First-principles data

| Formula | System | Theory | C-Ga separation at the saddle point (bond formed in the reaction) [Å] | B-F separation at the saddle point (bond formed in the reaction) [Å] | r(B-C) at the TS, bond broken [Å] | Lower limit of the imaginary vibrational frequency at the transition state [cm-1] |
|---|---|---|---|---|---|---|
| GaF3(01-12) at its fivefold site | ligand transfer F* + B(CH3)3 → CH3* + BF(CH3)2, which hands CH3 to a top Ga atom (originally bonded to 5 F), 2.01 nm² cell | r2SCAN+rVV10 | 2.08 | 1.68 | 1.84 | 306 |